Calculated properties

PdS2 (P-3m1) by MACE-MPA-0 (machine-learned potential) (remark: doubtful: it includes the strain energy of another functional's geometry) → formation energy -0.11 eV atom⁻¹ [experiment: PdS2 (Pbca): formation enthalpy = -81.2 kJ/mol (298 K)]